When a (100)-oriented surface of FeRhPd [P4/nmm, no. 129] (4.0 Å film) is calculated with LDA, the work function is 4.52 eV. When a (100)-oriented surface of Ti3Ru4Al [I4/mmm, no. 139] (8.6 Å film) is calculated with PBEsol, the work function is 4.66 eV. When a film with its surfaces parallel to the (0001) planes of NbAu4 (about 12 Å thick ({111} on the underlying cubic axes), with Ni for the outermost Au) is calculated with PBEsol+SOC, the work function is 4.92 eV. We ran HSE06 on a film with its surfaces parallel to the (10-10) planes of TaPd3 (about 14 Å thick ({10-10} on the underlying hexagonal axes)) and found that its work function is 4.77 eV. We ran HSE06 on the (11-20) surface of CoCu3In6 [P3m1] (6.7 Å film) and found that its work function is 4.34 eV. When a (110)-oriented surface of Pt4NiAu [P4/mmm, no. 123] (7.8 Å film) is calculated with r²SCAN, the work function is 5.42 eV. We ran r²SCAN on a (100)-oriented surface of SrMnSb2 [P4/nmm, no. 129] (6.5 Å film) (remark: not the ground state) and found that its work function is 3.49 eV. We ran r²SCAN on a (10-10)-oriented surface of Zr3IrNi2Zn3 [P-62m, no. 189] (18.3 Å film) and found that its work function is 3.84 eV. We ran HSE06 on a (001)-oriented surface of Ag8Cu [P-1, no. 2] (6.1 Å film) (remark: doubtful) and found that its work function is 4.07 eV. When a (110)-oriented surface of BaSr3Zn2 [P4mm, no. 99] (11.1 Å film) is calculated with HISS, the work function is 2.66 eV. We ran PBEsol on a (10-10)-oriented surface of HfCoAl [P-62m, no. 189] (17.7 Å film) and found that its work function is 4.05 eV. When a (11-20)-oriented surface of Sr2Zn2GeSn [P-6m2, no. 187] (6.7 Å film) is calculated with r²SCAN, the work function is 3.79 eV.